Task: estimate the r²SCAN result for a free-standing 1.21 nm thick (110) film of Rh (space group Fm-3m) (9 atomic layers) (remark: magnetic here, unlike the bulk, perhaps spuriously).
Answer: relaxed interlayer spacing d_1,2 (layers numbered from the top) 1.212 Å, relaxed interlayer spacing d_2,3 (layers numbered from the top) 1.371 Å and relaxed interlayer spacing d_3,4 (layers numbered from the top) 1.367 Å

Task: estimate the r²SCAN result for a freestanding 3.02-nm-thick (0001)-oriented thin film of molybdenum phosphide (space group P-6m2, no. 187) (19 atomic planes thick, molybdenum outermost on each side).
Answer: relaxed interlayer spacing d_1,2 (layers numbered from the top) 1.392 Å, relaxed interlayer spacing d_2,3 (layers numbered from the top) 1.686 Å and relaxed interlayer spacing d_3,4 (layers numbered from the top) 1.575 Å